TiNb₃Ir₄Co₄ (space group Imm2, orthorhombic) was studied in HSE06 hybrid DFT (remark: doubtful: it includes the strain energy of another functional's geometry), where its energy of mixing from NbIrCo and TiIrCo in the P63/mmc structure equals -5.892 meV/atom.